* a free-standing (-111) film of 6 cation layers cut from monoclinic (P21/c) Hf0.5Zr0.5O2, Hf and Zr in alternate planes, bare, doped with 2 Lu for Hf and 1 O vacancy per 44 Å² cell, dopants in the second cation layer: r2SCAN+rVV10 (remark: not checked against measurements; includes a move of the O vacancy to the surface; the k-mesh can miss a band edge; 4f levels left out) vacuum level on the side nearer the dopants minus the valence band edge energy 6.06 eV, VBM depth below the far-side vacuum level 6.82 eV, EA (surface nearest the dopants) 2.16 eV, electron affinity (EA) at the face farther from the dopants 2.92 eV, computed band gap (counting any surface states) 3.91 eV
* 6-cation-layer CeO2(100) slab (fluorite, Fm-3m) in vacuum, 1 O replaced by 2 F apiece on each surface per 29 Å² cell: r2SCAN+rVV10 (remark: the same calculation in HSE06 missed its lab check; the k-mesh can miss a band edge) mean bulk-based ionization potential (IP) of the top and bottom surfaces 7.99 eV
* unsupported (011) nanosheet comprising 12 cationic layers of orthorhombic Pca21-HfO2, polar axis along c, clean surfaces: one-shot HSE06 on r2SCAN+rVV10 orbitals and geometries (remark: not checked against measurements; it may have no barrier to the lower form; only metastable; the k-mesh can miss a band edge) ionisation energy of the positively polarised face 3.55 eV, depth of the conduction band minimum below the vacuum level of the negative polar face 4.98 eV, computed band gap (counting any surface states) 2.08 eV
* free-standing α-PbO2-type (Pbcn) GeO2(001) slab with 6 cation layers, 2 HF adsorbed per side per 46 Å², (2×1) surface unit cell, indices of the 4.3 × 5.3 × 4.8 Å bulk cell: r2SCAN+rVV10 (remark: the same calculation in HSE06 missed its lab check; sensitive to the arrangement of H; the k-mesh can miss a band edge) mean bulk-based ionization potential (IP) of the top and bottom surfaces 8.61 eV
* isolated slab with 8 metal-atom layers built from bulk P21/c Hf0.5Zr0.5O2 in the (011) orientation, 1 HCl adsorbed on each side of the slab per 38 Å² cell, alternating Hf and Zr cation planes: one-shot HSE06 on r2SCAN+rVV10 orbitals and geometries (remark: this method missed its lab check; sensitive to the arrangement of H; the k-mesh can miss a band edge) ionization energy from the bulk VBM at the surface with the higher vacuum level 8.76 eV, IP (bulk VBM, lower-vacuum-level side) 8.67 eV
* Pbcn ZrO2 (011) slab in vacuum (8 cation layers), indexed with a = 5.0 Å, b = 5.6 Å, c = 5.2 Å, no adsorbates: HSE06 on r2SCAN+rVV10 geometries (remark: this method missed its lab check; the Pbcn crystal isn't quite a minimum; it may have no barrier to the lower form; only metastable; the k-mesh can miss a band edge) mean bulk-based ionization potential (IP) of the top and bottom surfaces 7.04 eV
* unsupported 6-cation-layer ZrO2 (001) slab cleaved from the antipolar Pbca phase, bare slab with 2 Y replacing Zr in the second cation layer and 1 oxygen vacancy per 53 Å² in-plane cell, indices in the 10.1 × 5.3 × 5.1 Å basis: r2SCAN+rVV10 (remark: not checked against measurements; the k-mesh can miss a band edge) vacuum level on the side nearer the dopants minus the valence band edge energy 7.80 eV, VBM depth below the far-side vacuum level 6.70 eV, EA (surface nearest the dopants) 4.21 eV, electron affinity (EA) at the face farther from the dopants 3.12 eV, computed band gap (counting any surface states) 3.59 eV
* isolated slab with 6 metal-atom layers built from bulk P21/c Hf0.5Zr0.5O2 in the (-111) orientation, Hf and Zr in alternate planes, with 2 H2O taken up on each face, doped with 1 Ti for Hf per 44 Å² cell, dopants in the second cation layer at the face with the higher vacuum level before doping: one-shot HSE06 on r2SCAN+rVV10 orbitals and geometries (remark: not checked against measurements; sensitive to the arrangement of H; the k-mesh can miss a band edge) ionisation energy at the face with the higher vacuum level before doping 7.41 eV, ionisation energy at the face with the lower vacuum level before doping 7.20 eV, electron affinity of the surface that had the higher vacuum level before doping 2.33 eV, electron affinity of the surface that had the lower vacuum level before doping 2.11 eV, computed band gap (counting any surface states) 5.09 eV
* isolated slab with 6 metal-atom layers built from bulk P21/c ZrO2 in the (-111) orientation, bare, 1 Sn substituting Zr per 44 Å² of cell area, dopants placed mid-slab: one-shot HSE06 on r2SCAN+rVV10 orbitals and geometries (remark: not checked against measurements; the k-mesh can miss a band edge) mean ionization potential (IP) of the top and bottom surfaces 7.59 eV, mean electron affinity of the two faces 2.75 eV, computed band gap (counting any surface states) 4.85 eV
* vacuum-separated Hf0.5Zr0.5O2 (101) slab containing 6 cation planes and constructed from the tetragonal structure (space group P42/nmc), indexed on a 3.6 × 3.6 × 5.2 Å cell, Hf and Zr in alternate planes, bare, 2 Ga for Hf and 1 O vacancy per 45 Å² cell, dopants in the second cation layer: one-shot HSE06 on r2SCAN+rVV10 orbitals and geometries (remark: not checked against measurements; the doped film is only metastable; the k-mesh can miss a band edge) vacuum level on the side nearer the dopants minus the valence band edge energy 7.07 eV, VBM depth below the far-side vacuum level 7.89 eV, EA (surface nearest the dopants) 2.23 eV, electron affinity (EA) at the face farther from the dopants 3.04 eV, computed band gap (counting any surface states) 4.85 eV
* unsupported 6-cation-layer ZrO2 (001) slab cleaved from the antipolar Pbca phase, Miller indices referred to the 10.1 × 5.3 × 5.1 Å cell, unpassivated, 1 Si_Zr per 53 Å² surface cell, dopants in the second cation layer: one-shot HSE06 on r2SCAN+rVV10 orbitals and geometries (remark: not checked against measurements; the k-mesh can miss a band edge) vacuum level on the side nearer the dopants minus the valence band edge energy 8.48 eV, VBM depth below the far-side vacuum level 7.50 eV, EA (surface nearest the dopants) 3.64 eV, electron affinity (EA) at the face farther from the dopants 2.66 eV, computed band gap (counting any surface states) 4.84 eV
* a free-standing (111) film of 6 cation layers cut from polar orthorhombic (Pca21) HfO2, polar axis c, with 1 × (OH⁻ added on the positive face and H⁺ added on the negative face), doped with 2 Gd for Hf and 1 O vacancy per 45 Å² cell, dopants in the middle layers: one-shot HSE06 on r2SCAN+rVV10 orbitals and geometries (remark: not checked against measurements; the doped film is only metastable; sensitive to the arrangement of H; the k-mesh can miss a band edge; 4f levels left out) ionisation energy of the positively polarised face 7.30 eV, ionization energy of the negative polar surface 6.70 eV, electron affinity (EA) on the face with positive polarisation charge 1.67 eV, depth of the conduction band minimum below the vacuum level of the negative polar face 1.07 eV, computed band gap (counting any surface states) 5.63 eV
* unsupported (100) nanosheet comprising 6 cationic layers of orthorhombic Pca21-Hf0.5Zr0.5O2, P along c, Hf/Zr alternating planes, 1×2, bare, 1×Be_Hf and 1×V_O per 51 Å² cell, dopants in cation layer 2 from the undoped film's lower-vacuum-level face: one-shot HSE06 on r2SCAN+rVV10 orbitals and geometries (remark: not checked against measurements; the doped film is only metastable; the k-mesh can miss a band edge) ionisation energy at the face with the higher vacuum level before doping 8.36 eV, ionisation energy at the face with the lower vacuum level before doping 8.43 eV, electron affinity of the surface that had the higher vacuum level before doping 3.02 eV, electron affinity of the surface that had the lower vacuum level before doping 3.09 eV, computed band gap (counting any surface states) 5.34 eV
* a free-standing (110) film of 12 cation layers cut from anatase (I41/amd) TiO2, with 3 H2O taken up on each face per 25 Å² cell: one-shot HSE06 on r2SCAN+rVV10 orbitals and geometries (remark: not checked against measurements; some molecules are loosely bound and turn easily; sensitive to the arrangement of H; the k-mesh can miss a band edge) ionisation energy on the higher-vacuum-level side 6.88 eV, ionization energy of the surface with the lower vacuum level 6.83 eV
* a free-standing (11-20) film of 8 cation layers cut from hexagonal (P-3m1) La2O3, indexed on a 3.9 × 3.9 × 6.1 Å cell, with 2 H2O taken up on each face per 41 Å² cell: HSE06 on r2SCAN+rVV10 geometries (remark: not checked against measurements; sensitive to the arrangement of H; the k-mesh can miss a band edge) mean ionization potential (IP) of the top and bottom surfaces 5.48 eV, mean electron affinity of the two faces 0.83 eV, computed band gap (counting any surface states) 4.64 eV
* a free-standing (001) film of 6 cation layers cut from monoclinic (P21/c) ZrO2, 2×1 cell, bare, doped with 2 Dy for Zr and 1 O vacancy per 54 Å² cell, dopants in the outermost cation layer: r2SCAN+rVV10 (remark: not checked against measurements; the k-mesh can miss a band edge; 4f levels left out) vacuum level on the side nearer the dopants minus the valence band edge energy 6.68 eV, VBM depth below the far-side vacuum level 7.80 eV, EA (surface nearest the dopants) 2.71 eV, electron affinity (EA) at the face farther from the dopants 3.83 eV, computed band gap (counting any surface states) 3.97 eV
* isolated slab with 6 metal-atom layers built from bulk P21/c Hf0.5Zr0.5O2 in the (-111) orientation, Hf and Zr in alternate planes, with 2 H2O taken up on each face, doped with 2 Y for Hf and 1 O vacancy per 44 Å² cell, dopants in the outermost cation layer at the face with the higher vacuum level before doping: r2SCAN+rVV10 (remark: not checked against measurements; sensitive to the arrangement of H; the k-mesh can miss a band edge) ionisation energy at the face with the higher vacuum level before doping 5.14 eV, ionisation energy at the face with the lower vacuum level before doping 6.58 eV, electron affinity of the surface that had the higher vacuum level before doping 0.80 eV, electron affinity of the surface that had the lower vacuum level before doping 2.23 eV, computed band gap (counting any surface states) 4.35 eV
* a free-standing (101) film of 3 cation layers cut from rutile (P42/mnm) SnO2, bare: one-shot HSE06 on r2SCAN+rVV10 orbitals and geometries (remark: not checked against measurements; the k-mesh can miss a band edge) mean ionization potential (IP) of the top and bottom surfaces 8.34 eV, mean electron affinity of the two faces 6.05 eV, computed band gap (counting any surface states) 2.30 eV